First-principles data

N_O defect in a-In-Ga-Zn-O with a cation ratio of In:Ga:Zn = 10:1:1, at an O site originally bonded to Zn at 2.03 Å, In at 2.13 Å, In at 2.16 Å, In at 2.37 Å by r2SCAN meta-GGA (remark: a learned potential made the glass; not checked against measurements, and a related check on crystals missed; one site in one model) → reaction energy ΔE for V_O (charge 0) + ½N$_2$ → filled site (charge -1) with E$_F$ at the conduction band minimum (negative if favourable) 0.95 eV, reaction energy ΔE for V_O (charge +2) + ½N$_2$ → filled site (charge -1) with E$_F$ at the conduction band minimum (negative if favourable) 1.66 eV
amorphous HfO$_2$/monolayer MoS$_2$ stack, S atom (bonded to 3 Mo at 2.38 to 2.41 Å and 1 Hf at 2.92 Å; 1.5 Å into the monolayer MoS2 from the interface) in a stack by HSE06 on HSE06+D3(BJ) geometries (remark: one small model of the interface) → ground-state IAO charge of S -0.22 e